Calculated properties

Compound; Functional; Remark; Result; observed
InP/In₀.₄₃₇₅Ga₀.₅₆₂₅As₀.₈₁₂₅P₀.₁₈₇₅, strained to InP (001); HSE06 + spin-orbit coupling; -; "barrier height for electrons going from InP to In₀.₄₃₇₅Ga₀.₅₆₂₅As₀.₈₁₂₅P₀.₁₈₇₅ -0.205 eV; barrier height for holes going from InP to In₀.₄₃₇₅Ga₀.₅₆₂₅As₀.₈₁₂₅P₀.₁₈₇₅ -0.424 eV; calculated bandgap of InP 1.384 eV; calculated bandgap of In₀.₄₃₇₅Ga₀.₅₆₂₅As₀.₈₁₂₅P₀.₁₈₇₅ 0.755 eV"; -
Si₀.₈₇₅Ge₀.₀₆₂₅Sn₀.₀₆₂₅/Ge₀.₆₅₆₂₅Si₀.₃₄₃₇₅, strained to Si₀.₄₀₆₂₅Ge₀.₅₉₃₇₅ (001); HSE06 + spin-orbit coupling; -; "barrier height for electrons going from Si0.875Ge0.0625Sn0.0625 to Ge0.65625Si0.34375 0.401 eV; barrier height for holes going from Si0.875Ge0.0625Sn0.0625 to Ge0.65625Si0.34375 -0.306 eV; calculated bandgap of Si₀.₈₇₅Ge₀.₀₆₂₅Sn₀.₀₆₂₅ 0.847 eV; calculated bandgap of Ge0.65625Si0.34375 0.942 eV"; -
LaIn₀.₂₅Sc₀.₇₅O₃/LaScO₃, strained to GdScO₃ (001); a dielectric-dependent hybrid + spin-orbit coupling; this method failed a lab check: barrier for electrons; barrier height for electrons going from LaIn0.25Sc0.75O3 to LaScO3 -0.319 eV; -
CdTe₀.₁₈₇₅S₀.₈₁₂₅/Zn₀.₈₁₂₅Mg₀.₁₈₇₅Se₀.₁₈₇₅Te₀.₈₁₂₅, strained to GaSb (001); HSE06 + spin-orbit coupling; -; "barrier height for electrons going from CdTe0.1875S0.8125 to Zn0.8125Mg0.1875Se0.1875Te0.8125 0.948 eV; barrier height for holes going from CdTe0.1875S0.8125 to Zn0.8125Mg0.1875Se0.1875Te0.8125 -0.499 eV; calculated bandgap of CdTe0.1875S0.8125 1.483 eV; calculated bandgap of Zn₀.₈₁₂₅Mg₀.₁₈₇₅Se₀.₁₈₇₅Te₀.₈₁₂₅ 1.932 eV"; -
Al₀.₆₂₅In₀.₃₇₅As/Al₀.₅In₀.₅As, strained to InP (001); HSE06 + spin-orbit coupling; -; "barrier height for electrons going from Al0.625In0.375As to Al0.5In0.5As -0.172 eV; barrier height for holes going from Al0.625In0.375As to Al0.5In0.5As -0.010 eV; calculated bandgap of Al0.625In0.375As 1.611 eV; calculated bandgap of Al0.5In0.5As 1.429 eV"; -
Ga₀.₁₂₅Al₀.₈₇₅Sb/In₀.₈₇₅Ga₀.₁₂₅As₀.₈₇₅Sb₀.₁₂₅, strained to InAs (001); HSE06 + spin-orbit coupling; -; "barrier height for electrons going from Ga0.125Al0.875Sb to In0.875Ga0.125As0.875Sb0.125 -1.317 eV; barrier height for holes going from Ga0.125Al0.875Sb to In0.875Ga0.125As0.875Sb0.125 0.136 eV; calculated bandgap of Ga0.125Al0.875Sb 1.358 eV; calculated bandgap of In₀.₈₇₅Ga₀.₁₂₅As₀.₈₇₅Sb₀.₁₂₅ 0.177 eV"; -
Cd0.625Mg0.375Te/CdTe on CdTe(001); HSE06 + spin-orbit coupling; -; "barrier height for electrons going from Cd₀.₆₂₅Mg₀.₃₇₅Te to CdTe -0.338 eV; barrier height for holes going from Cd₀.₆₂₅Mg₀.₃₇₅Te to CdTe -0.227 eV; calculated bandgap of Cd₀.₆₂₅Mg₀.₃₇₅Te 1.831 eV; calculated bandgap of CdTe 1.266 eV"; -
Mg0.375Zn0.625O/Mg0.1875Zn0.8125O on ZnO(0001); HSE06 + spin-orbit coupling; -; "barrier height for electrons going from Mg₀.₃₇₅Zn₀.₆₂₅O to Mg₀.₁₈₇₅Zn₀.₈₁₂₅O -0.292 eV; calculated bandgap of Mg₀.₃₇₅Zn₀.₆₂₅O 3.341 eV; calculated bandgap of Mg₀.₁₈₇₅Zn₀.₈₁₂₅O 2.857 eV"; -
Ge/Ge₀.₈₄₃₇₅Si₀.₁₅₆₂₅, strained to Si (001); HSE06 + spin-orbit coupling; -; "barrier height for electrons going from Ge to Ge0.84375Si0.15625 -0.079 eV; barrier height for holes going from Ge to Ge0.84375Si0.15625 0.176 eV; calculated bandgap of Ge 0.455 eV; calculated bandgap of Ge0.84375Si0.15625 0.552 eV"; -
Al₀.₁₂₅In₀.₈₇₅P/Al₀.₆₂₅In₀.₃₇₅P, strained to GaAs (001); HSE06 + spin-orbit coupling; -; "barrier height for electrons going from Al0.125In0.875P to Al0.625In0.375P 0.050 eV; barrier height for holes going from Al0.125In0.875P to Al0.625In0.375P 0.375 eV; calculated bandgap of Al0.125In0.875P 1.716 eV; calculated bandgap of Al0.625In0.375P 2.141 eV"; -
MgSe₀.₈₇₅S₀.₁₂₅/Cd₀.₇₅Hg₀.₂₅S, strained to InP (110); HSE06 + spin-orbit coupling; -; "barrier height for electrons going from MgSe0.875S0.125 to Cd0.75Hg0.25S -1.508 eV; barrier height for holes going from MgSe0.875S0.125 to Cd0.75Hg0.25S -0.465 eV; calculated bandgap of MgSe0.875S0.125 3.573 eV; calculated bandgap of Cd0.75Hg0.25S 1.600 eV"; -
GaAs/In0.5Ga0.5P on GaAs(001); HSE06 + spin-orbit coupling; -; "barrier height for electrons going from GaAs to In₀.₅Ga₀.₅P 0.175 eV; barrier height for holes going from GaAs to In₀.₅Ga₀.₅P 0.461 eV; calculated bandgap of GaAs 1.304 eV; calculated bandgap of In₀.₅Ga₀.₅P 1.940 eV"; "the interface of Ga0.5In0.5P with GaAs: valence band offset = 262 meV, or 0.262 eV (GaAs's edge is the higher, film, lattice-matched, from band gap difference of 483 meV minus measured conduction band offset, infrared intersubband absorption); the interface of GaAs with In0.5Ga0.5P: conduction band offset = 0.12 eV (In0.5Ga0.5P's edge is the higher)"
AlSb/In0.6875Al0.3125As0.75Sb0.25 on GaSb(001); HSE06 + spin-orbit coupling; -; "barrier height for electrons going from AlSb to In₀.₆₈₇₅Al₀.₃₁₂₅As₀.₇₅Sb₀.₂₅ -0.941 eV; barrier height for holes going from AlSb to In₀.₆₈₇₅Al₀.₃₁₂₅As₀.₇₅Sb₀.₂₅ 0.090 eV; calculated bandgap of AlSb 1.456 eV; calculated bandgap of In₀.₆₈₇₅Al₀.₃₁₂₅As₀.₇₅Sb₀.₂₅ 0.605 eV"; -
In₀.₂₅Al₀.₇₅As₀.₅₆₂₅P₀.₄₃₇₅/InP, strained to InP (001); HSE06 + spin-orbit coupling; -; "barrier height for electrons going from In₀.₂₅Al₀.₇₅As₀.₅₆₂₅P₀.₄₃₇₅ to InP -0.346 eV; barrier height for holes going from In₀.₂₅Al₀.₇₅As₀.₅₆₂₅P₀.₄₃₇₅ to InP 0.062 eV; calculated bandgap of In₀.₂₅Al₀.₇₅As₀.₅₆₂₅P₀.₄₃₇₅ 1.669 eV; calculated bandgap of InP 1.384 eV"; -
Pb₀.₅Ba₀.₅ZrO₃/Ba₀.₅Pb₀.₅Hf₀.₇₅Ge₀.₂₅O₃, strained to Ba₀.₅Pb₀.₅Hf₀.₇₅Ge₀.₂₅O₃ (001); a dielectric-dependent hybrid + spin-orbit coupling; this method failed a lab check: barrier for electrons; barrier height for electrons going from Pb0.5Ba0.5ZrO3 to Ba0.5Pb0.5Hf0.75Ge0.25O3 -0.064 eV; -
InP₀.₄₃₇₅As₀.₅₆₂₅/InAs, strained to InAs (110); HSE06 + spin-orbit coupling; -; "barrier height for electrons going from InP0.4375As0.5625 to InAs -0.122 eV; barrier height for holes going from InP0.4375As0.5625 to InAs -0.126 eV; calculated bandgap of InP0.4375As0.5625 0.548 eV; calculated bandgap of InAs 0.300 eV"; -